Computed values

| formula | space group | case | theory | remark | isotropic part of the ¹¹⁵In hyperfine interaction [MHz] | axial component of the ¹¹⁵In hyperfine tensor, (A∥ − a_iso)/2 [MHz] |
|---|---|---|---|---|---|---|
| InGaZnO4 | P2/m, No. 10 | Al–O complex (Al_Zn–O_i), Ga and Zn ordered in rows, charge 0, spin 1/2, about C1 symmetry, nucleus: In with 6 O at 2.16 to 2.23 Å, 3.44 Å from the atom with the most spin | hybrid DFT (HSE06) | this charge is never the stable one; the isotropic part lacks core polarization | 2.75 | 0.36 |
| bixbyite In2O3 | - | Co substituting for In (Co_In), charge 0, spin 2, on the In site with 6 O at a mean 2.18 Å, about S6 symmetry, nucleus: In with 6 O at 2.17 to 2.19 Å, 5.07 Å from the atom with the most spin, mean of 6 alike | hybrid DFT (HSE06) | the isotropic part lacks core polarization | -0.89 | 0.11 |